Simulation summary

compound  symmetry  case  theory  remark  result
Sc-Ag-Cu-In compound ScAgCuIn  F-43m  +2% biaxial strain in the (001) plane, other dimensions held  DFT (r2SCAN)  without LO-TO splitting  highest zone-center phonon frequency 200 cm⁻¹
Ti-Rh-Pd compound Ti4RhPd  P4/mmm  -3% biaxial strain in the (001) plane  DFT-PBEsol  -  lowest optical phonon at the zone centre (negative if imaginary) 96.82 cm⁻¹
Au2SiTe3  Cmc21  -  SCAN+rVV10  -  volume 30.0 Å³ per atom
Sc-Ti compound Sc7Ti  P-6m2  -  DFT-PBEsol  -  bulk modulus 62 GPa